an O vacancy near the interface of amorphous ZrO2 on amorphous Al2O3, 4.1 Å into the amorphous Al2O3 from interface 1, at a site bonded to 3 Al
functional: hybrid DFT (HSE06)
remark: one site in one model; a nearby site is lower; a lower state of another sort isn't counted; includes a wider rearrangement of the stack; not converged with the cell's size; a lower structure may be missing; this method missed its lab check
effective U for charge state +1: 0.16 eV

interstitial H in the HfO2/Ge(001) interface region, 0.2 Å into the amorphous HfO2 from interface 1, the upper (001) face of Ge against HfO2, bonded to 1 O at charge +1, bonded to 1 O at charge -1
functional: hybrid DFT (HSE06)
remark: one site in one model; includes a wider rearrangement of the stack; the H stays a proton, with its electrons on the stack's own atoms; its depth differs with its charge; this method missed its lab check
effective U for charge state 0: -0.40 eV

As replacing Ga near the interface between a HfO2 overlayer and GaAs(110), interface 2 (HfO2 at the lower (110) face of GaAs), 1.1 Å into GaAs, bonded to 3 As + 1 O
functional: hybrid DFT (HSE06)
remark: one site in one model; this method missed its lab check
effective U for charge state +1: -0.37 eV

near-interface Si vacancy at nitrided SiO2 on the polar faces of 4H-SiC, 5.8 Å into the 4H-SiC from interface 1, the Si face, (0001), of 4H-SiC against nitrided SiO2, at a site bonded to 4 C
functional: HISS
remark: one site in one model; the defect moves or rebonds away from this site; the same calculation in HSE06 missed its lab check
effective U for charge state -1: 0.48 eV

Si vacancy near the interface of HfO2/SiO2 on Si (110), in Si, 4.4 Å from interface 1 (upper Si(110) face in contact with SiO2), site coordinated by 4 Si
functional: DFT (r2SCAN)
remark: one site in one model; a nearby site is lower; a lower state of another sort isn't counted; the same calculation in HSE06 missed its lab check
effective U for charge state +1: 0.23 eV
effective U for charge state 0: 0.50 eV
effective U for charge state -1: 0.31 eV

a-InGaZnO4:O_i, at a site where it rests at charge 0 as a peroxide ion, with O bonded to Ga at 1.86 Å, and O bonded to Zn at 2.01 Å, In at 2.15 Å
functional: HSE06 (relaxed in HSE06)
remark: a learned potential made the glass; not checked against measurements, and a related check on crystals missed; one site in one model; includes a lasting rearrangement of the glass; a lower form of another sort isn't counted
effective electron–electron correlation energy U: -1.17 eV

substitutional S on the O site near the interface of amorphous HfO2 on monolayer MoS2, 3-coordinated site (all Hf) in amorphous HfO2, 1.4 Å away from interface 2
functional: HISS
remark: one site in one model; includes a wider rearrangement of the stack; the same calculation in HSE06 missed its lab check
effective U for charge state +1: -2.11 eV

near-interfacial O_i defect in an a-Al2O3/a-In3GaZn2O8 stack, d = 2.3 Å from interface 1 into the a-Al2O3, bonded to 2 O (charge +2), bonded to 1 Al, 1 In and 1 Zn (charge -2)
functional: TASK
remark: one site in one model; the defect moves or rebonds away from this site; its depth differs with its charge; the same calculation in HSE06 missed its lab check
effective U for charge state 0: 0.34 eV
effective U for charge state -1: 0.37 eV

interstitial O near the interface of monoclinic HfO2(001) on amorphous SiO2, 5.5 Å into the amorphous SiO2 from interface 1, bonded to 1 O at charge +2, bonded to 2 Si at charge -2
functional: hybrid DFT (HSE06)
remark: one site in one model; includes a wider rearrangement of the stack; the defect moves or rebonds away from this site; not converged with the cell's size; its depth differs with its charge; this method missed its lab check
effective U for charge state -1: -2.81 eV

interstitial H in the SiO2/Si(001) interface region, host a-SiO2, depth from interface 1: 0.4 Å, bonded neighbors: 1 O at q = +1, 1 Si at q = -1
functional: DFT (r2SCAN)
remark: one site in one model; its rebonding leaves an atom further out short of a bond; the same calculation in HSE06 missed its lab check
effective U for charge state 0: 0.01 eV

interstitial H near the interface of pseudomorphic Ge on Si(001), Δz = 4.1 Å into Si from interface 1, 2 Si bonded in the +1 state, 1 Si in the -1 state
functional: TASK
remark: one site in one model; its depth differs with its charge; the same calculation in HSE06 missed its lab check
effective U for charge state 0: -0.17 eV

Ga vacancy near the interface of SiO2 on polar GaN, d = 3.3 Å from interface 1 into GaN, (0001) Ga-face of GaN abutting SiO2, NN: 4 N
functional: DFT (r2SCAN)
remark: one site in one model; the defect moves or rebonds away from this site; a broken-symmetry spin state; the same calculation in HSE06 missed its lab check
effective U for charge state +2: -0.21 eV
effective U for charge state +1: -0.18 eV

Mo on Al's site near the interface of amorphous Al2O3 on monolayer MoS2, 5.0 Å into the amorphous Al2O3 from interface 1, at a site bonded to 4 O
functional: TASK
remark: one site in one model; includes a wider rearrangement of the stack; not converged with the cell's size; the same calculation in HSE06 missed its lab check
effective U for charge state +2: 1.16 eV

interstitial O in the HfO2/Si(001) interface region, 0.9 Å inside the Si at interface 2, the lower (001) face against HfO2, bonds to 2 Si in the 0 charge state and to 2 Si in the -2 charge state
functional: hybrid DFT (HSE06)
remark: one site in one model; its rebonding leaves an atom further out short of a bond; the defect moves or rebonds away from this site; this method missed its lab check
effective U for charge state -1: -3.96 eV

interstitial C near the interface of Al2O3 on 4H-SiC(0001), 0.6 Å into the amorphous Al2O3 from interface 2, the C face, (000-1), of 4H-SiC against Al2O3, bonded to 1 C + 1 O at charge +2, bonded to 1 Al + 1 C + 1 O at charge -4
functional: HISS
remark: one site in one model; includes a wider rearrangement of the stack; the same calculation in HSE06 missed its lab check
effective U for charge state +1: -2.22 eV
effective U for charge state 0: 4.52 eV

interstitial N near the interface of amorphous Al2O3 on amorphous InGaZnO4, 1.1 Å into the amorphous InGaZnO4 from interface 1, bonded to 1 Ga + 2 O at charge +3, bonded to 1 Al + 1 Ga + 1 O + 1 Zn at charge -1
functional: HISS
remark: one site in one model; not converged with the cell's size; the same calculation in HSE06 missed its lab check
effective U for charge state +2: -0.78 eV

oxygen on the arsenic site near the Al2O3/In0.5Ga0.5As(001) interface (As-terminated In0.5Ga0.5As), 4.4 Å into the In0.5Ga0.5As from interface 1, the upper As-terminated (001) face of In0.5Ga0.5As against Al2O3, site bonded to 2 Ga + 2 In
functional: TASK
remark: one site in one model; includes a wider rearrangement of the stack; the same calculation in HSE06 missed its lab check
effective U for charge state 0: -0.39 eV

an Al vacancy near the interface of SiO2 on the polar faces of Al0.25Ga0.75N, 0.6 Å into the Al0.25Ga0.75N from interface 1, the metal face, (0001), of Al0.25Ga0.75N against SiO2, at a site bonded to 3 N + 1 O
functional: DFT (r2SCAN)
remark: one site in one model; a broken-symmetry spin state; the same calculation in HSE06 missed its lab check
effective U for charge state -1: 0.82 eV

near-interfacial nitrogen vacancy in the Si3N4/Si(111) system, 3-coordinated site (all Si) in amorphous Si3N4, 0.8 Å away from interface 1
functional: hybrid DFT (HSE06)
remark: one site in one model; this method missed its lab check
effective U for charge state 0: -0.38 eV

substitutional nitrogen (N_O) near the interface in an amorphous HfO2-on-InGaZn4O7 stack, both layers amorphous, d = 1.9 Å from interface 2 into a-InGaZn4O7, first shell 1 Ga / 1 In / 2 Zn
functional: DFT (r2SCAN)
remark: one site in one model; includes a wider rearrangement of the stack; not converged with the cell's size; the same calculation in HSE06 missed its lab check
effective U for charge state +2: -1.64 eV
effective U for charge state +1: -0.63 eV
effective U for charge state 0: 0.75 eV

substitutional gallium (Ga_Hf) near the interface in an amorphous HfO2-on-In3GaZn2O8 stack, both layers amorphous, 6-coordinated site (all O) in amorphous HfO2, 5.8 Å away from interface 2
functional: HISS
remark: one site in one model; involves a charge at which the stack's own anions bond to each other; the same calculation in HSE06 missed its lab check
effective U for charge state 0: -0.61 eV

interstitial H near the interface of SiO2 on relaxed Si0.25Ge0.75(001), 2.8 Å into the amorphous SiO2 from interface 2, bonded to 1 Ge at charge +1, bonded to 1 H at charge -1
functional: TASK
remark: one site in one model; the defect moves or rebonds away from this site; its depth differs with its charge; the same calculation in HSE06 missed its lab check
effective U for charge state 0: 1.04 eV

near-interface Ge vacancy in SiO2/Si0.75Ge0.25(001) (Si0.75Ge0.25 pseudomorphic to Si), 2.1 angstroms inside the Si0.75Ge0.25 from interface 1, at a site with 1 Ge and 3 Si bonds
functional: TASK
remark: one site in one model; the defect moves or rebonds away from this site; includes a wider rearrangement of the stack; its rebonding leaves an atom further out short of a bond; the same calculation in HSE06 missed its lab check
effective U for charge state 0: 0.57 eV
effective U for charge state -1: 0.54 eV

oxygen interstitial (O_i) in a-In-Ga-Zn-O with In:Ga:Zn = 2:1:1, site hosting a peroxo group at defect charge 0, one O bound to two In (2.25, 2.34 Å) and the other to three In (2.23, 2.29, 2.30 Å)
functional: DD-PBE0
remark: a learned potential made the glass; not checked against measurements, and a related check on crystals missed; a single hole may be bound too weakly; one site in one model; includes a lasting rearrangement of the glass
effective electron–electron correlation energy U: -1.07 eV